Computed values

Compound & Symmetry & Case & Method & Result \\
\hline
Ga2Sn4BiAs & Aem2 & under biaxial strain of +3.6% in the (001) plane & DFT-r2SCAN & longest distance from Ga to its first shell of neighbours 2.727 Å; strain normal to the (001) plane -3.649 % \\
ordered Ga0.2Al0.8P0.4Sb0.5As0.1 & C2 & under biaxial strain of +1% in the (001) plane & DFT-HSE06 & longest distance from Ga to its first shell of neighbours 2.620 Å; strain normal to the (001) plane -0.899 % \\
GaAlPAs & Pmm2 & +1.5% biaxial strain in the (100) plane & DFT-PBEsol & longest distance from Ga to its first shell of neighbours 2.462 Å; strain normal to the (100) plane -0.830 % \\
Y2Mn2Ga2B & C2/m & under biaxial strain of -0.5% in the (100) plane & DFT-r2SCAN & longest distance from Ga to its first shell of neighbours 2.592 Å; strain normal to the (100) plane 0.352 % \\